Computed values

HSE gives W on Hf's site next to a vacancy of O in HfZrO4 (Pc) (polar orthorhombic phase, Hf and Zr in alternate (001) planes, charge +1, spin 1/2, on the O site with 2 Hf and 2 Zr at a mean 2.19 Å, about C1 symmetry, nucleus: O with 1 W at 2.03 Å, 1 Zr at 2.11 Å and 1 Hf at 2.12 Å, 2.03 Å from the atom with the most spin) a p-orbital spin population in the atom's PAW sphere of -0.003 electrons.
HSE predicts that the Ga_Al-C_Al associate in corundum (Al2O3) (charge +3, spin 1, about C1 symmetry, nucleus: O with 3 Al at 1.88 to 2.02 Å, with the most spin) has a p-orbital spin population in the atom's PAW sphere of 0.631 electrons.
HSE gives Lu_Hf in monoclinic HfO2 (charge 0, spin 1/2, about C1 symmetry, nucleus: O with 3 Hf at 2.04 to 2.16 Å, 2.71 Å from the atom with the most spin) (remark: a lower, rearranged state exists) a p-orbital spin population in the atom's PAW sphere of 0.064 electrons.